First-principles data

C12H8N6O2S (No. 15) | r2SCAN + spin-orbit coupling | valence spin splitting: 0.00 meV | valence spin splitting coefficient α: 0.00 eV Å | conduction spin splitting: 0.00 meV | conduction spin splitting coefficient α: 0.00 eV Å
Ca4Te3Br2 (No. 12) | r2SCAN + spin-orbit coupling | valence spin splitting: 0.00 meV | valence spin splitting coefficient α: 0.00 eV Å | conduction spin splitting: 0.00 meV | conduction spin splitting coefficient α: 0.00 eV Å
AsTeS2 (No. 1) | r2SCAN + spin-orbit coupling | valence spin splitting: 47 meV | conduction spin splitting: 32 meV | conduction spin splitting coefficient α: 0.83 eV Å
C16H12CdN10O6 (P-1) | r2SCAN + spin-orbit coupling | valence spin splitting: 0.00 meV | valence spin splitting coefficient α: 0.00 eV Å | conduction spin splitting: 0.00 meV | conduction spin splitting coefficient α: 0.00 eV Å
HfS3 (No. 63) | r2SCAN + spin-orbit coupling | valence spin splitting: 0.00 meV | valence spin splitting coefficient α: 0.00 eV Å | conduction spin splitting: 0.00 meV | conduction spin splitting coefficient α: 0.00 eV Å
BiF3 (No. 194) | r2SCAN + spin-orbit coupling | valence spin splitting: 0.00 meV | valence spin splitting coefficient α: 0.00 eV Å | conduction spin splitting: 0.00 meV | conduction spin splitting coefficient α: 0.00 eV Å
SnTlSbO6 (No. 102) | r2SCAN + spin-orbit coupling | valence spin splitting: 0.00 meV | conduction spin splitting: 0.00 meV
α-SnS (Pnma) | r2SCAN + spin-orbit coupling | valence spin splitting: 0.00 meV | valence spin splitting coefficient α: 0.00 eV Å | conduction spin splitting: 0.00 meV | conduction spin splitting coefficient α: 0.00 eV Å
BaAs2O6 (P63/mcm) | r2SCAN + spin-orbit coupling | valence spin splitting: 0.00 meV | valence spin splitting coefficient α: 0.00 eV Å | conduction spin splitting: 0.00 meV | conduction spin splitting coefficient α: 0.00 eV Å
CsPb2IF4 (P4/mmm) | r2SCAN + spin-orbit coupling | valence spin splitting: 0.00 meV | valence spin splitting coefficient α: 0.00 eV Å | conduction spin splitting: 0.00 meV | conduction spin splitting coefficient α: 0.00 eV Å
LaNa2KBr6 (No. 146) | r2SCAN + spin-orbit coupling | valence spin splitting: 3 meV | valence spin splitting coefficient α: 0.10 eV Å | conduction spin splitting: 3 meV
SnAgSbTe3 (No. 11) | r2SCAN + spin-orbit coupling | valence spin splitting: 0.00 meV | valence spin splitting coefficient α: 0.00 eV Å | conduction spin splitting: 0.00 meV | conduction spin splitting coefficient α: 0.00 eV Å
FeSe2 (Pa-3) | r2SCAN + spin-orbit coupling | valence spin splitting: 0.00 meV | valence spin splitting coefficient α: 0.00 eV Å | conduction spin splitting: 0.00 meV | conduction spin splitting coefficient α: 0.00 eV Å
C3H20Cl2N2O5Pt (No. 2) | r2SCAN + spin-orbit coupling | valence spin splitting: 0.00 meV | valence spin splitting coefficient α: 0.00 eV Å | conduction spin splitting: 0.00 meV | conduction spin splitting coefficient α: 0.00 eV Å
Sr2PdTiO6 (Fm-3m) | r2SCAN + spin-orbit coupling | valence spin splitting: 0.00 meV | valence spin splitting coefficient α: 0.00 eV Å | conduction spin splitting: 0.00 meV | conduction spin splitting coefficient α: 0.00 eV Å
SnGe3Br8 (No. 166) | r2SCAN + spin-orbit coupling | valence spin splitting: 0.00 meV | valence spin splitting coefficient α: 0.00 eV Å | conduction spin splitting: 0.00 meV | conduction spin splitting coefficient α: 0.00 eV Å
AuSbSe2 (R-3m) | r2SCAN + spin-orbit coupling | valence spin splitting: 0.00 meV | valence spin splitting coefficient α: 0.00 eV Å | conduction spin splitting: 0.00 meV | conduction spin splitting coefficient α: 0.00 eV Å
BaS6 (No. 61) | r2SCAN + spin-orbit coupling | valence spin splitting: 0.00 meV | valence spin splitting coefficient α: 0.00 eV Å | conduction spin splitting: 0.00 meV | conduction spin splitting coefficient α: 0.00 eV Å
CuFrS (No. 63) | r2SCAN + spin-orbit coupling | valence spin splitting: 0.00 meV | valence spin splitting coefficient α: 0.00 eV Å | conduction spin splitting: 0.00 meV | conduction spin splitting coefficient α: 0.00 eV Å
C14H11CdClN4S (No. 2) | r2SCAN + spin-orbit coupling | valence spin splitting: 0.00 meV | valence spin splitting coefficient α: 0.00 eV Å | conduction spin splitting: 0.00 meV | conduction spin splitting coefficient α: 0.00 eV Å
Ca3As2O8 (No. 12) | r2SCAN + spin-orbit coupling | valence spin splitting: 0.00 meV | valence spin splitting coefficient α: 0.00 eV Å | conduction spin splitting: 0.00 meV | conduction spin splitting coefficient α: 0.00 eV Å
TiP4O12 (No. 15) | r2SCAN + spin-orbit coupling | valence spin splitting: 0.00 meV | valence spin splitting coefficient α: 0.00 eV Å | conduction spin splitting: 0.00 meV | conduction spin splitting coefficient α: 0.00 eV Å
C6H3ONCl4 (No. 2) | r2SCAN + spin-orbit coupling | valence spin splitting: 0.00 meV | valence spin splitting coefficient α: 0.00 eV Å | conduction spin splitting: 0.00 meV | conduction spin splitting coefficient α: 0.00 eV Å
Sn2TeS6 (No. 162) | r2SCAN + spin-orbit coupling | valence spin splitting: 0.00 meV | valence spin splitting coefficient α: 0.00 eV Å | conduction spin splitting: 0.00 meV | conduction spin splitting coefficient α: 0.00 eV Å
C10H10Br2O2 (No. 9) | r2SCAN + spin-orbit coupling | valence spin splitting: 5 meV | valence spin splitting coefficient α: 0.10 eV Å | conduction spin splitting: 0.00 meV
ScBaNaF6 (No. 163) | r2SCAN + spin-orbit coupling | valence spin splitting: 0.00 meV | valence spin splitting coefficient α: 0.00 eV Å | conduction spin splitting: 0.00 meV | conduction spin splitting coefficient α: 0.00 eV Å
BaAl2Si2O8 (C2/c) | r2SCAN + spin-orbit coupling | valence spin splitting: 0.00 meV | valence spin splitting coefficient α: 0.00 eV Å | conduction spin splitting: 0.00 meV | conduction spin splitting coefficient α: 0.00 eV Å
BiZnCa2As (No. 11) | r2SCAN + spin-orbit coupling | valence spin splitting: 0.00 meV | valence spin splitting coefficient α: 0.00 eV Å | conduction spin splitting: 0.00 meV | conduction spin splitting coefficient α: 0.00 eV Å
SnInCl3 (No. 148) | r2SCAN + spin-orbit coupling | valence spin splitting: 0.00 meV | valence spin splitting coefficient α: 0.00 eV Å | conduction spin splitting: 0.00 meV | conduction spin splitting coefficient α: 0.00 eV Å
AgBiBr4 (P2/m) | r2SCAN + spin-orbit coupling | valence spin splitting: 0.00 meV | valence spin splitting coefficient α: 0.00 eV Å | conduction spin splitting: 0.00 meV | conduction spin splitting coefficient α: 0.00 eV Å
BaGeSi3O9 (P-6c2) | r2SCAN + spin-orbit coupling | valence spin splitting: 0.00 meV | conduction spin splitting: 0.00 meV
ZnCa2O3 (No. 36) | r2SCAN + spin-orbit coupling | valence spin splitting: 1 meV | conduction spin splitting: 0.00 meV